DFT results

Within DFT (PBEsol), Rh7Ti in Fm-3m is found to have a computed band gap of 0.0 eV.
NbOSBr in C2/m was studied in r²SCAN+rVV10, where its density equals 4.31 g/cm³ and its cohesive energy equals 5.18 eV/atom.